A Zn atom (bonded to 4 O; 2.68 Å from the defect) at an O vacancy holding two H (charge +2; as one H on metal and a hydroxyl; the missing O was bonded to 2 In and 1 Zn; nearest metals In at 2.1 Å, In at 2.1 Å, Zn at 2.6 Å, Zn at 3.6 Å and Zn at 3.6 Å) in underdense amorphous InGaZnO₄ of density 5.53 g/cm³ was studied in r2SCAN (remark: such values missed their lab check; a learned potential made the glass), where its nuclear quadrupole coupling constant C_Q of ⁶⁷Zn equals 26.8 MHz and its EFG asymmetry parameter η equals 0.33.